DFT results

[GGA-PBEsol] Mg5SSe4 (#160): stiffness matrix element C13 = 33.72 GPa, stiffness matrix element C33 = 80.89 GPa, stiffness matrix element C44 = 13.23 GPa, Voigt-Reuss-Hill Poisson ratio ν_VRH = 0.357, longitudinal acoustic velocity (polycrystalline average) = 4.775 km s⁻¹, polycrystalline transverse sound velocity = 2.249 km s⁻¹